| Compound | Space group | System | Functional | Result | experimental value |
|---|---|---|---|---|---|
| YMnCo | I41md | - | DFT-r2SCAN | crystal density 6.09 g/cm^3; cohesive energy of the solid 3.96 eV per atom; DOS at the Fermi level 0.52 per eV per atom | - |
| PbSe2 | I4/mcm | - | r2SCAN+rVV10 | crystal density 7.56 g/cm^3; formation energy ΔE_cp relative to the most competing phases 31 meV atom⁻¹; cohesive energy of the solid 3.25 eV per atom | - |
| Bi2Si2O7 | P-1 | no spin | DFT-r2SCAN | crystal density 6.52 g/cm^3; cohesive energy of the solid 5.34 eV per atom | - |
| ScIn | P4/mmm | - | DFT-r2SCAN | crystal density 5.96 g/cm^3; formation energy ΔE_cp relative to the most competing phases -65 meV atom⁻¹; cohesive energy of the solid 3.77 eV per atom; DOS at the Fermi level 0.54 per eV per atom | - |
| HfGeTe | P4/nmm | - | r2SCAN+rVV10 | crystal density 9.91 g/cm^3; formation energy ΔE_cp relative to the most competing phases 14 meV atom⁻¹; cohesive energy of the solid 5.18 eV per atom; DOS at the Fermi level 0.12 per eV per atom | density = 9.88 g/cm³ (tetragonal, X-ray density) |
| 1T'-tantalum(IV) telluride | C2/m | - | r2SCAN+rVV10 | crystal density 9.04 g/cm^3; formation energy ΔE_cp relative to the most competing phases -41 meV atom⁻¹; cohesive energy of the solid 4.88 eV per atom; DOS at the Fermi level 0.34 per eV per atom | density = 9.4 g/cm³ |
| PtPoO4 | P2_1/c | - | r2SCAN+rVV10 | crystal density 9.97 g/cm^3; formation energy ΔE_cp relative to the most competing phases 25 meV atom⁻¹; cohesive energy of the solid 4.22 eV per atom | - |
| CaYTi2O6 | Imm2 | - | DFT-r2SCAN | crystal density 4.69 g/cm^3; formation energy ΔE_cp relative to the most competing phases 35 meV atom⁻¹; cohesive energy of the solid 6.74 eV per atom; DOS at the Fermi level 0.26 per eV per atom | - |